First-principles data

| Crystal | System | Method | Remark | Core-level Zn 2p3/2 binding-energy shift (relative to the substrate's own line) [eV] |
|---|---|---|---|---|
| amorphous InGaZnO4 with 6.9 OH groups/nm² | surface Zn atom (bonded to 4 O; 2.5 Å below the adsorbate-free surface's top heavy atom) beside reacted ClF3 (split into ClF2O (with O from the slab, on In) and F (on In)), coverage 0.86 × 10¹⁴ cm⁻² | PBEsol ΔSCF on r²SCAN+rVV10 geometries | its lab check passed, but had no case like this; one small patch, and a learned potential made the glass; the surface is metastable, as it has a lower form; other products may be lower | 0.30 |